DFT results

reaction MoCp2* → Mo(Cp)* + (Cp)* on Si-terminated hexagonal MoSi2(10-11)
functional: harmonic transition-state theory on optB88-vdW//rev-vdW-DF2
remark: the same calculation in rev-vdW-DF2 missed its lab check on barriers
common logarithm of the rate constant of the back reaction in s⁻¹ per site, at 300 °C and unit coverages: 2.0

SiH3CH3* dissociation to SiH2CH3* and H* on the Ni/Si-terminated NiSi(111) surface at a preadsorbed PF3 coverage of 2.6 nm⁻², in-plane cell area 1.16 nm²
functional: harmonic transition-state theory on optB88-vdW//rev-vdW-DF2
remark: the same calculation in rev-vdW-DF2 missed its lab check on clean surfaces' barriers; the layer rearranges into a higher form than its reference, and a lower one may exist
common logarithm of the rate constant of the back reaction in s⁻¹ per site, at 300 °C and unit coverages: -2.0

the reaction Ru(C2H5)(Cp)* → Ru(C2H5)* + (Cp)* on Ru(10-11)
functional: harmonic transition-state theory on rev-vdW-DF2
remark: this method missed its lab check on barriers; the barrier may be too low, as DFT didn't follow the whole path
common logarithm of the rate constant of the back reaction in s⁻¹ per site, at 300 °C and unit coverages: 5.0

O3(a) → O2(a) + O(a) on the Rh(211) surface with a preadsorbed chlorine density of 5.6 atoms/nm², in-plane cell area 1.07 nm²
functional: harmonic transition-state theory on r²SCAN+rVV10//rev-vdW-DF2
remark: the same calculation in rev-vdW-DF2 missed its lab check on clean surfaces' barriers; an adsorbed state may be short-lived; no saddle, as the path falls straight to the products; the slab's lower magnetic state isn't used; may be too fast, as any rise to the separated fragments isn't counted; a reactant or product has no intact minimum
common logarithm of the rate constant of the back reaction in s⁻¹ per site, at 300 °C and unit coverages: 1.2

elementary step Mo(NH₃)(CO)₄* → Mo(CO)₄* + NH₃* on the Mo/N termination of β-Mo₂N(001)
functional: harmonic transition-state theory on optB88-vdW//rev-vdW-DF2
remark: the same calculation in rev-vdW-DF2 missed its lab check on barriers; a bond is so stretched that an adsorbate may be little more than its pieces; a ligand is bound by another atom than usual; the program warned about an electronic state; only an estimate, as no saddle converged
common logarithm of the rate constant of the back reaction in s⁻¹ per site, at 300 °C and unit coverages: 9.0

reaction SiH2I2* → SiH2I* + I* on Si-terminated MnP-type RhSi(011) (axes b < a < c) precovered with 8.8 Cl per nm², in-plane cell area 1.58 nm²
functional: harmonic transition-state theory on RPBE//rev-vdW-DF2
remark: a lower path may have been missed
common logarithm of the rate constant of the back reaction in s⁻¹ per site, at 300 °C and unit coverages: 1.3

elementary step HfCl4(ads) + SiI3(ads) → HfCl3(ads) + SiClI3(ads) on Si-terminated HfSi(210) (b < c < a axis setting)
functional: harmonic transition-state theory on rev-vdW-DF2
remark: this method missed its lab check on barriers; an adsorbate has partly split; a pose with a barely broken bond is lower; close to its periodic image, so may depend on the cell's size; the barrier may be too low, as DFT didn't follow the whole path; a much lower path may exist
common logarithm of the rate constant of the back reaction in s⁻¹ per site, at 300 °C and unit coverages: 2.9

elementary step Cl2_ads → 2 Cl_ads at the Si-terminated NiSi2(111) surface
functional: harmonic transition-state theory on optB88-vdW//rev-vdW-DF2
remark: the same calculation in rev-vdW-DF2 missed its lab check on barriers; no saddle, as the path falls straight to the products; a reactant or product has no intact minimum
common logarithm of the rate constant of the back reaction in s⁻¹ per site, at 300 °C and unit coverages: -22.1

reaction ScCp2Cl* → Sc(cyclo[CCHCHCHCH])CpCl* + H* on Al/Sc-terminated Al3Sc(111)
functional: harmonic transition-state theory on r²SCAN+rVV10//rev-vdW-DF2
remark: the same calculation in rev-vdW-DF2 missed its lab check on barriers; an adsorbate's ring lies on the surface, and has nearly left its metal
common logarithm of the rate constant of the back reaction in s⁻¹ per site, at 300 °C and unit coverages: -0.3

the reaction SiHCl3* → SiHCl2* + Cl* on Si-terminated tetragonal WSi2(112) precovered with 4.8 CH3 per nm², 1.24 nm² cell
functional: harmonic transition-state theory on rev-vdW-DF2
remark: this method missed its lab check on clean surfaces' barriers; the surface itself rearranges; the layer rearranges into a higher form than its reference, and a lower one may exist; the barrier may be too high, as the path starts above the reactants' lowest state
common logarithm of the rate constant of the back reaction in s⁻¹ per site, at 300 °C and unit coverages: 0.9

the reaction MoCp(CO)2(NO)* + O* → Mo(cyclo[CCHCHCHCH])(CO)2(NO)* + OH* on Mo(321)
functional: harmonic transition-state theory on optB88-vdW//rev-vdW-DF2
remark: the same calculation in rev-vdW-DF2 missed its lab check on barriers; an adsorbate's ring lies on the surface, and has nearly left its metal
common logarithm of the rate constant of the back reaction in s⁻¹ per site, at 300 °C and unit coverages: -1.7

the reaction Co(Cp)* → Co(cyclo[CCHCHCHCH])* + H* on Co(0001)
functional: harmonic transition-state theory on RPBE//rev-vdW-DF2
remark: an adsorbate's ring lies on the surface, and has nearly left its metal
common logarithm of the rate constant of the back reaction in s⁻¹ per site, at 300 °C and unit coverages: 7.5

the reaction Si3H8* → SiH3SiHSiH3* + H* on Ru/Si-terminated CsCl-type RuSi(110) precovered with 12.3 O per nm², 0.97 nm² cell
functional: harmonic transition-state theory on rev-vdW-DF2
remark: this method missed its lab check on clean surfaces' barriers; the surface itself rearranges; an adsorbed state may be short-lived; the layer rearranges into a lower form than its reference; the layer has a lower arrangement that the search missed; the barrier may be too high, as the path starts above the reactants' lowest state; counts from the reactant's rearranged layer; the top may be too high, as its layer is in a higher form than the reactant's; the search may have missed a lower arrangement of the layer; may include a further rebuilding of the surface; a lower path, on which other bonds change too, may exist
common logarithm of the rate constant of the back reaction in s⁻¹ per site, at 300 °C and unit coverages: 3.2

SiH3Cl(ads) → SiH3(ads) + Cl(ads) on TiSi2(111) (C54 phase, Si termination, I precoverage 5.9 nm⁻²), in-plane cell area 1.36 nm²
functional: harmonic transition-state theory on r²SCAN+rVV10//rev-vdW-DF2
remark: the same calculation in rev-vdW-DF2 missed its lab check on clean surfaces' barriers; the surface itself rearranges; the layer has a lower arrangement that the search missed; the path may rise further; only an estimate, as no saddle converged
common logarithm of the rate constant of the back reaction in s⁻¹ per site, at 300 °C and unit coverages: 6.0

HCl(ads) → Cl(ads) + H(ads) on Al/Ir-terminated IrAl(110) with a preadsorbed Cl coverage of 7.8 nm⁻², in-plane cell area 1.02 nm²
functional: harmonic transition-state theory on optB88-vdW//rev-vdW-DF2
remark: the same calculation in rev-vdW-DF2 missed its lab check on clean surfaces' barriers; the layer rearranges into a higher form than its reference, and a lower one may exist; the barrier may be too high, as the path starts above the reactants' lowest state
common logarithm of the rate constant of the back reaction in s⁻¹ per site, at 300 °C and unit coverages: 6.5

dissociation of adsorbed SiH2I2 into adsorbed SiH2I and adsorbed I on the Si-terminated (011) surface of PtSi (b < a < c setting) precovered with 15.8 Si per nm², in-plane cell area 1.58 nm²
functional: harmonic transition-state theory on RPBE//rev-vdW-DF2
remark: the surface itself rearranges; the layer rearranges into a lower form than its reference; the search may have missed a lower arrangement of the layer
common logarithm of the rate constant of the back reaction in s⁻¹ per site, at 300 °C and unit coverages: -2.7

the reaction AlH(CH3)2* → Al(CH3)2* + H* on Al-terminated RuAl(100) precovered with 1.9 PF3 per nm², 1.07 nm² cell
functional: harmonic transition-state theory on optB88-vdW//rev-vdW-DF2
remark: the same calculation in rev-vdW-DF2 missed its lab check on clean surfaces' barriers
common logarithm of the rate constant of the back reaction in s⁻¹ per site, at 300 °C and unit coverages: 9.9
base-10 logarithm of the reaction probability per incident gas molecule at 300 °C, if not blocked by the layer: 0.0

reaction Ir(EtCp)(cod)* → Ir(cyclo[CCH2CH2CHCHCH2CH2CH])(EtCp)* + H* on Ir(111), cod: 1,5-cyclooctadiene
functional: harmonic transition-state theory on rev-vdW-DF2
remark: this method missed its lab check on barriers; an adsorbate's ring lies on the surface, and has nearly left its metal
common logarithm of the rate constant of the back reaction in s⁻¹ per site, at 300 °C and unit coverages: -12.4

Si2H6* → 2 SiH3* over Si-terminated NbSi2(10-12) bearing 3.9 N(CH3)2 per nm², in-plane cell area 1.53 nm²
functional: harmonic transition-state theory on r²SCAN+rVV10//rev-vdW-DF2
remark: the same calculation in rev-vdW-DF2 missed its lab check on clean surfaces' barriers; the layer rearranges into a higher form than its reference, and a lower one may exist; an earlier saddle may be higher
common logarithm of the rate constant of the back reaction in s⁻¹ per site, at 300 °C and unit coverages: 7.3
base-10 logarithm of the reaction probability per incident gas molecule at 300 °C, if not blocked by the layer: -1.6

SiH2I2* → SiHI2* + H* elementary reaction on Si-terminated IrSi ((011) facet, axes b < a < c) with an Ir precoverage of 19.1 per nm², in-plane cell area 1.57 nm²
functional: harmonic transition-state theory on r²SCAN+rVV10//rev-vdW-DF2
remark: the same calculation in rev-vdW-DF2 missed its lab check on clean surfaces' barriers; the surface itself rearranges; an adsorbed state may be short-lived; the saddle has no imaginary mode on a rigid slab
common logarithm of the rate constant of the back reaction in s⁻¹ per site, at 300 °C and unit coverages: -7.2

Zn(C2H5)Cl* → Zn(C2H5)* + Cl* on Ni(111)
functional: harmonic transition-state theory on RPBE//rev-vdW-DF2
remark: no saddle, as the path falls straight to the products; a reactant or product has no intact minimum
common logarithm of the rate constant of the back reaction in s⁻¹ per site, at 300 °C and unit coverages: 8.1

SiHCl3* → SiHCl2* + Cl* on Co-precovered, Si-terminated CoSi2(111) (5.4 Co/nm²), in-plane cell area 1.12 nm²
functional: harmonic transition-state theory on RPBE//rev-vdW-DF2
remark: the program warned about an electronic state; DFT didn't follow the whole path
common logarithm of the rate constant of the back reaction in s⁻¹ per site, at 300 °C and unit coverages: -3.1
log10 of the reactive sticking coefficient at 300 °C: -8.3

Si3H8* → SiH3SiHSiH3* + H* step on Co/Si-terminated CoSi(100) carrying 0.6 preadsorbed 1,4-diisopropyl-1,4-diazabutadiene (iPr-dad) ligands per nm², 1.56 nm² cell, iPr-dad: 1,4-diisopropyl-1,4-diazabutadiene
functional: harmonic transition-state theory on r²SCAN+rVV10//rev-vdW-DF2
remark: the same calculation in rev-vdW-DF2 missed its lab check on clean surfaces' barriers; the slab's lower magnetic state isn't used
common logarithm of the rate constant of the back reaction in s⁻¹ per site, at 300 °C and unit coverages: 4.5
base-10 logarithm of the reaction probability per incident gas molecule at 300 °C, if not blocked by the layer: 0.0

reaction Ti(N(CH3)2)3(NH2)(Cp)* → Ti(N(CH3)2)3(Cp)* + NH2* on N/Ti-terminated TiN(100)
functional: harmonic transition-state theory on RPBE//rev-vdW-DF2
common logarithm of the rate constant of the back reaction in s⁻¹ per site, at 300 °C and unit coverages: 12.8

SiHCl3* → SiHCl2* + Cl* on I-precovered, Si-terminated TaSi2(10-12) (6.5 I/nm²), in-plane cell area 1.53 nm²
functional: harmonic transition-state theory on optB88-vdW//rev-vdW-DF2
remark: the same calculation in rev-vdW-DF2 missed its lab check on clean surfaces' barriers; the surface itself rearranges; the layer rearranges into a higher form than its reference, and a lower one may exist; an adsorbed state may be short-lived; the search may have missed a lower arrangement of the layer
common logarithm of the rate constant of the back reaction in s⁻¹ per site, at 300 °C and unit coverages: -1.8

reaction ZrCl* + H* → Zr* + HCl* on Al-terminated D023-ZrAl3(110)
functional: harmonic transition-state theory on optB88-vdW//rev-vdW-DF2
remark: the same calculation in rev-vdW-DF2 missed its lab check on barriers; no saddle was found on the path
common logarithm of the rate constant of the back reaction in s⁻¹ per site, at 300 °C and unit coverages: 13.0

reaction Ti(cyclo[CCHCHCHCH])* → Ti* + cyclo[CCHCHCHCH]* on Al-terminated γ-TiAl(110) precovered with 15.3 Al per nm², in-plane cell area 1.37 nm²
functional: harmonic transition-state theory on RPBE//rev-vdW-DF2
remark: the barrier may be far too high, as the path may not begin at the reactant's lowest pose; only an estimate, as no saddle converged
common logarithm of the rate constant of the back reaction in s⁻¹ per site, at 300 °C and unit coverages: 11.3

reaction H2* → 2 H* on Al-terminated Al3Ta(110) precovered with 21.5 H per nm², in-plane cell area 1.4 nm²
functional: harmonic transition-state theory on optB88-vdW//rev-vdW-DF2
remark: the same calculation in rev-vdW-DF2 missed its lab check on clean surfaces' barriers; the layer rearranges into a higher form than its reference, and a lower one may exist; the barrier may be too high, as the path starts above the reactants' lowest state; the layer is metastable; the products may have a lower form, or attract
common logarithm of the rate constant of the back reaction in s⁻¹ per site, at 300 °C and unit coverages: 7.7

reaction AlH2(dmap)* → AlH(dmap)* + H* on Al/Cu-terminated θ-CuAl2(101), dmap: 1-dimethylamino-2-propoxide
functional: harmonic transition-state theory on optB88-vdW//rev-vdW-DF2
remark: the same calculation in rev-vdW-DF2 missed its lab check on barriers; the path may not begin at the reactant's pose
common logarithm of the rate constant of the back reaction in s⁻¹ per site, at 300 °C and unit coverages: 7.2
log10 of the reactive sticking coefficient at 300 °C: 0.0